Computed values

crystal  space group  case  functional  remark  smallest-magnitude principal value of the ²⁹Si hyperfine tensor [MHz]  ²⁹Si hyperfine parameter A2 (principal values ordered by magnitude) [MHz]  ²⁹Si principal hyperfine coupling constant of largest magnitude [MHz]
diamond cubic Si  Fd-3m  Pt on Si's site, charge -1, spin 1/2, about C1 symmetry, nucleus: Si with 4 Si at 2.35 to 2.36 Å, 5.97 Å from the atom with the most spin, mean of 2 alike  HSE  not the lowest state that a search found; the ground state is unsure; the isotropic part lacks core polarization  -26.8  -27.4  -39.1